Computed values

Formula & Symmetry & Case & Theory & Remark & Result \\
\hline
Al$_{3}$Ca$_{4}$Si & Pmm2, no. 25 & neutral vacancy on the Ca sublattice (next to 5 Al and 2 Si), supercell size: 32 atoms, reference: pure elements & MACE-MPA-0 (machine-learned potential) & - & E$_{form}$ 2.35 eV \\
Ta3In2Se6 & R32 & (10-11) surface, 5.0 Å film & DFT (PBEsol) & - & density of states within about 0.2 eV of the Fermi energy 0.370 states/eV per atom \\
Ga$_{10}$RhIr$_{3}$Ba$_{2}$ & Cm, no. 8 & - & MACE-MPA-0 (machine-learned potential) & - & atomic volume 20.8 Å3/atom \\
CoRuSc$_{4}$ (1 0 0) surface & I422, no. 97 & d$_{slab}$ = 6.3 Å & N12 & doubtful: it includes the strain energy of another functional's geometry & surface energy 1.44 J/m2 \\
PdVTe$_{4}$ & Cm, no. 8 & 2D slab, 1L & r2SCAN+D3(BJ) & - & formation energy from the elements -0.23 eV atom⁻¹ \\
AlAg$_{2}$ & P-62m, no. 189 & neutral vacancy on the Al sublattice (site 1 of 2), 27-atom simulation cell & DFT (r2SCAN) & doubtful & density of states within about 0.4 eV of the Fermi energy 0.198 states/eV per atom \\
Al$_{6}$PtSr & P4/mmm, no. 123 & neutral vacancy on the Pt sublattice, supercell size: 32 atoms, reference: pure elements & rVV10 & doubtful: it includes the strain energy of another functional's geometry & E$_{form}$ 3.75 eV \\
SrS2O6 & - & Cl substituting for S in a sheet, 7.14% Cl & hybrid DFT (HSE06) & - & EA 4.29 eV \\
ZrTaCo3Ni & R3m & - & DFT (r2SCAN) & doubtful & atomic volume 13.4 Å3/atom \\
ordered ZnCl$_{1.5}$Br$_{0.5}$ & Pmm2, no. 25 & substitutional Sb on the Zn site (next to 2 Br and 2 Cl), site fraction 1/8 & r2SCAN+D3(BJ) & - & substitution energy 2.82 eV \\
Al5AsSb4 & Imm2 & (100) surface, 8.6 Å film & DFT (r2SCAN) & - & calculated minimum vertical band gap 1.186 eV \\
InRuLa$_{3}$ (10-10) surface & P6$_{3}$/mmc, no. 194 & d$_{slab}$ = 13.0 Å & hybrid DFT (HSE06) & - & density of states within about 0.2 eV of the Fermi energy 0.532 states/eV per atom \\
VNbO$_{5}$ & P-1, no. 2 & - & DFT (PBEsol) & - & orientationally averaged effective hole mass (harmonic average) 2.741 mₑ; mixing energy relative to Nb$_{2}$O$_{5}$ and V$_{2}$O$_{5}$ in the C2/c structure 10.92 meV/atom \\
D019 Ir$_{3}$W & P6$_{3}$/mmc, no. 194 & substitutional Ag on the Ir site, site fraction 1/18 & PET-MAD-S 1.6 (machine-learned potential) & - & substitution energy 2.20 eV \\
ordered Mg$_{0.2}$Cd$_{0.8}$S$_{0.6}$Se$_{0.4}$ (11-20) surface & R3m, no. 160 & d$_{slab}$ = 8.3 Å & hybrid DFT (HSE06) & - & surface energy 0.37 J/m2 \\
ZrHf$_{2}$O (1 1 0) surface & Pnna, no. 52 & d$_{slab}$ = 9.4 Å & hybrid DFT (HSE06) & - & calculated bandgap energy 0.00 eV \\